Simulation summary

Task: estimate the PBE result for PbBi2ZrO6 (R32).
Answer: hole mass (harmonic mean over directions) 0.629 m_e

Task: estimate the WC result for Ag5Pb2O6 (P-31m) (-0.5% (11-20) biaxial strain).
Answer: theoretical band gap 0.00 eV
In the lab, unstrained Ag5Pb2O6 (P-31m) shows a band gap of 0 eV (a metal, no gap).

Q: What does PBE+U give for CsEuI3 (P6_3/mmc)?
A: The net magnetic moment is 1.40 μB/atom.

Task: estimate the HSE06@PBE result for Y4PO4Cl (C2/m).
Answer: theoretical smallest direct gap 1.535 eV